DFT results

crystal  space group  experimental value  theory  result
Bi4S2SeTe3  No. 44  -  DFT-r2SCAN  volumetric mass density 7.265 g/cm³; mean NN distance 2.921 Å; a-axis lattice constant 4.362 Å; lattice constant b 6.095 Å; cell length c 23.42 Å; d_avg (Bi site to first-shell neighbours) 3.090 Å
SrLa2HfO6  No. 148  -  DFT-r2SCAN  volumetric mass density 6.727 g/cm³; mean NN distance 2.179 Å; a-axis lattice constant 6.125 Å; cell length c 14.59 Å; ⟨dNN⟩ (Hf site, 6-fold coordination) 2.086 Å
C50H48N6Se2  No. 2  -  rVV10  volumetric mass density 1.421 g/cm³; mean NN distance 1.157 Å; a-axis lattice constant 9.447 Å; lattice constant b 10.69 Å; cell length c 11.40 Å; d_avg (Se site to first-shell neighbours) 1.835 Å
Li8Zn  I4/mmm  -  DFT-r2SCAN  volumetric mass density 1.235 g/cm³; mean NN distance 2.782 Å; a-axis lattice constant 8.705 Å; cell length c 4.292 Å; ⟨dNN⟩ (Zn site, 12-fold coordination) 2.866 Å
Ga4Sb4P5As3  Pmm2  -  DFT-r2SCAN  volumetric mass density 5.320 g/cm³; mean NN distance 2.501 Å; a-axis lattice constant 3.857 Å; lattice constant b 10.46 Å; cell length c 8.863 Å; ⟨dNN⟩ (Sb site, 4-fold coordination) 2.653 Å
CaPb2Hf3O9  No. 65  -  DFT-HSE06  volumetric mass density 9.121 g/cm³; mean NN distance 2.180 Å; a-axis lattice constant 5.804 Å; lattice constant b 17.39 Å; cell length c 4.091 Å; ⟨dNN⟩ (Ca site, 12-fold coordination) 2.854 Å
Pd2MnGa  No. 225  a = 6.18 Å (L2_1)  DFT-PBEsol  volumetric mass density 9.855 g/cm³; mean NN distance 2.643 Å; a-axis lattice constant 6.104 Å; ⟨dNN⟩ (Pd site, 8-fold coordination) 2.643 Å
TiAg  No. 227  -  DFT-r2SCAN  volumetric mass density 7.275 g/cm³; mean NN distance 2.929 Å; a-axis lattice constant 8.285 Å